Computed values

HSE06 predicts that the (v(O) + La(Zr)) complex in baddeleyite (zirconium oxide) (charge state +2, total spin 1/2, O site with CN = 3 (avg. O–Zr 2.09 Å), point group ≈ C1) has a total lanthanum spin population of 0.00 electrons, a total oxygen spin population of 1.04 electrons and a total zirconium spin population of -0.04 electrons.

PBEsol on HSE06 geometries gives the (Si(La) + N(O)) complex in A-type lanthanum(III) oxide (charge state +1, total spin 1/2, O site with CN = 6 (avg. O–La 2.73 Å), point group ≈ Cs) (remark: this charge is never the stable one) a total lanthanum spin population of 0.06 electrons, a total nitrogen spin population of 0.83 electrons, a total oxygen spin population of 0.11 electrons and a total silicon spin population of 0.00 electrons.